Simulation summary

r2SCAN meta-GGA gives self-trapped holes (a peroxide at charge +2) in amorphous In-Zn oxide (In:Zn = 5:1) (charge +2, as a peroxide ion, with O bonded to In at 2.23 Å, In at 2.26 Å, In at 2.55 Å, and O bonded to In at 2.16 Å, In at 2.31 Å) (remark: a learned potential made the glass) a r(O–O) of 1.482 Å, a highest harmonic wavenumber of the defect with the host atoms frozen of 858 cm-1 and a mean Bader atomic charge QB of the specified O atoms of -0.70 e.